Computed values

| Crystal | System | Theory | Remark | Result |
|---|---|---|---|---|
| low-density amorphous InGaZnO4 (5.24 g/cm³) | 24 Ga atoms, pristine, quenched model 8 | DFT-r2SCAN | such values missed their lab check; a learned potential made the glass | average magnitude of the ⁷¹Ga quadrupole coupling constant C_Q over all Ga atoms 13.9 MHz; mean gallium-71 quadrupolar coupling magnitude C_Q for the 23 atoms with 4 oxygen nearest neighbours 14.1 MHz |
| amorphous phase of In-Ga-Zn-O with 3:1:2 cation stoichiometry | 12 Ga atoms, pristine, quenched model 7 | r2SCAN with semicore states | such values missed their lab check; a learned potential made the glass | average magnitude of the ⁷¹Ga quadrupole coupling constant C_Q over all Ga atoms 16.1 MHz; mean gallium-71 quadrupolar coupling magnitude C_Q for the 9 atoms with 4 oxygen nearest neighbours 15.8 MHz; mean gallium-71 quadrupolar coupling magnitude C_Q for the 3 atoms with 5 oxygen nearest neighbours 17.1 MHz |
| amorphous phase of In-Ga-Zn-O with 4:2:3 cation stoichiometry | 16 Ga atoms, pristine, quenched model 4 | r2SCAN with semicore states | such values missed their lab check; a learned potential made the glass | average magnitude of the ⁷¹Ga quadrupole coupling constant C_Q over all Ga atoms 19.4 MHz; mean gallium-71 quadrupolar coupling magnitude C_Q for the 11 atoms with 4 oxygen nearest neighbours 21.8 MHz; mean gallium-71 quadrupolar coupling magnitude C_Q for the 5 atoms with 5 oxygen nearest neighbours 14.0 MHz |
| amorphous phase of In-Ga-Zn-O with 10:1:1 cation stoichiometry | 6 Ga atoms, pristine, quenched model 2 | HSE06 on r2SCAN geometries | such values missed their lab check; a learned potential made the glass | average magnitude of the ⁷¹Ga quadrupole coupling constant C_Q over all Ga atoms 14.0 MHz; mean gallium-71 quadrupolar coupling magnitude C_Q for the 3 atoms with 4 oxygen nearest neighbours 14.7 MHz; mean gallium-71 quadrupolar coupling magnitude C_Q for the 3 atoms with 5 oxygen nearest neighbours 13.4 MHz |
| a-InGaO (In:Ga = 1:1) | 36 Ga atoms, pristine, quenched model 4 | r2SCAN with semicore states | such values missed their lab check; a learned potential made the glass | average magnitude of the ⁷¹Ga quadrupole coupling constant C_Q over all Ga atoms 16.6 MHz; mean gallium-71 quadrupolar coupling magnitude C_Q for the 27 atoms with 4 oxygen nearest neighbours 16.3 MHz; mean gallium-71 quadrupolar coupling magnitude C_Q for the 8 atoms with 5 oxygen nearest neighbours 17.6 MHz |